Computed values

Within optB88-vdW//rev-vdW-DF2, PFO adsorbed on Mo(110) (remark: the same calculation in rev-vdW-DF2 missed its lab check) is found to have a formation energy (against H2O(g), PH3(g), HF(g) and H2(g)) of -3.09 eV.
Within PBE0-D3(BJ) on r2SCAN+rVV10 geometries, the reaction Al-N + H2O → Al-OH + H-N of one molecule with one Al-N bond in a-Al3O3N (at one 1.87 Å bond picked for a low transition state, with the attacked Al bonded to 3 O and 1 N, and the leaving N to 4 Al at angles of 87°, 116° and 129° to the bond) (remark: barely checked against measurements; a learned potential made the glass; other bonds change too; probably about 0.2 eV too low, to judge by coupled cluster on molecules; the search is unsure in glasses with a metal; the attacked bond doesn't fully break) is found to have a transition-state energy (relative to the free gas and the empty glass) of 0.35 eV.